orthorhombic Ca3Zn3Al(100) (Cmcm), terminated by Ca3Zn3Al over Ca3Zn3Al
functional: r2SCAN
outward displacement of the outermost Ca atoms relative to the slab centre: 0.15 Å
outward displacement of the outermost Zn atoms relative to the slab centre: -0.01 Å
outward displacement of the outermost Al atoms relative to the slab centre: 0.03 Å

tetragonal ThNi2B2C (I4/mmm)
functional: r2SCAN
B–C nearest-neighbor distance: 1.51 Å
Ni–B nearest-neighbor distance: 2.10 Å
Th–C nearest-neighbor distance: 2.61 Å

cubic Y2O3 (Ia-3), defect pair of a substitutional Si impurity at the Y site and a substitutional Si impurity at the Y site
functional: HSE06
remark: the host may rearrange around Si_Y–Si_Y(0)
transition level (2+/0) above Ev: 4.46 eV
transition level (2+/0) below Ec: 1.20 eV

tetragonal AgCuHgSiS4(112) (I-4), terminated by S over AgCuHgSi, from the bulk band edges
functional: HSE06
conduction band minimum below the vacuum level: 5.71 eV

tetragonal Ag2AlBS4(110) (I-4), terminated by S over AgAl, from the bulk band edges
functional: r2SCAN
ionization potential: 6.04 eV

orthorhombic Ca2TiO4(111) (Fddd), terminated by Ca over O, from the bulk band edges
functional: r2SCAN
conduction band minimum below the vacuum level: 0.34 eV

Sc0.875Bi0.125VO4 (I41/amd), random alloy
functional: HSE06
calculated Eg^SOC: 3.74 eV

LaTi0.25Y0.75O3 (Pnma), random alloy
functional: HSE06
calculated electronic band gap: 2.53 eV

alpha-As2Te3 (C2/m), substitutional Zr impurity at the As site, Wyckoff position 4i (0.29, 0, 0.86)
functional: DD-RSH-CAM
donor level (+/0) above Ev: 0.63 eV
donor ionization energy (+/0): 0.00 eV

diamond cubic Si (Fd-3m), C on Si's site next to interstitial Cr
functional: HSE06
remark: shallow levels aren't counted
highest stable charge state q_max: 1 e
lowest stable charge state q_min: 0 e

monoclinic HfO2 (P2_1/c), defect pair of a substitutional Ca impurity at the Hf site and a substitutional Sn impurity at the Hf site
functional: r2SCAN
remark: some electrons of Ca_Hf–Sn_Hf(-4) may be the host's own
metastable transition level (3-/4-) above Ev: 3.92 eV

orthorhombic BaSrSi (Pnma), (Ba_Sr + Sr_Ba) defect complex, charge: 0
functional: r2SCAN
energy cost of swapping two nearby atoms: 0.20 eV